rhombohedral Ag₂Sr₉As₂S₇ (space group R3̄m) / PBE / ΔEf: -1.74 eV/atom
trigonal LiCd₂AlS₄ (space group P3̄m1) / HSEsol / cell volume per atom: 19.6 Å³/atom